Compound & Symmetry & Theory & Formation energy from the elements [eV per atom] \\
\hline
BaCaMg$_{10}$ & Pmmm & r²SCAN & -0.04 \\
Y$_2$Pd$_6$Si & R-3m & r²SCAN & -0.92 \\
Sc$_6$In$_2$B & Fm-3m & r²SCAN & -0.49 \\
Rb$_3$Pu$_2$Br$_8$ & C2/m & r2SCAN+U & -1.94 \\
KPb$_2$ScCl$_8$ & P2/m & r2SCAN+rVV10 & -1.90 \\
LiMgCrF$_6$ & P-31c & r2SCAN+U & -3.36 \\
Nb$_7$Au & P4/mmm & r²SCAN & -0.08 \\
HgPdF4 & P21/c & r²SCAN & -1.50 \\
Sr$_2$Co(PO$_4$)$_2$ & P2$_1$/c & r2SCAN+U & -2.85 \\
Ni$_6$RhCu & Fmmm & r²SCAN & 0.03 \\
SrCaLa2Co & P4/mmm & r²SCAN & 0.05 \\
Na$_4$AgVCl$_8$ & Cmmm & r2SCAN+U+rVV10 & -1.70 \\
C2H6N6 & P21/c & r2SCAN+rVV10 & 0.05 \\
CuMgF$_5$ & C2/c & r²SCAN & -2.54 \\
Zr3Ta2Ge3 & P63/mcm & r²SCAN & -0.74 \\
Sr$_8$RhAg$_2$ & C2/m & r2SCAN+rVV10 & -0.11 \\
Hf$_2$ZrRu$_3$ & P-3m1 & r²SCAN & -0.81 \\
YNiCu$_2$Ga & Imm2 & r²SCAN & -0.32 \\
Ca$_3$Co$_4$Ga$_4$ & I-43m & r²SCAN & -0.29 \\
SrY$_2$PtO$_5$ & P4/mbm & r²SCAN & -2.93 \\
BaPd2Sn3 & C2/m & r²SCAN & -0.61 \\
Cs2K3NiAs2 & P63/mmc & r2SCAN+rVV10 & -0.40 \\
CuMn2(AsO4)2 & P-1 & r2SCAN+U & -1.62 \\
Ge$_2$AsS$_2$ & C2/m & r2SCAN+rVV10 & -0.07 \\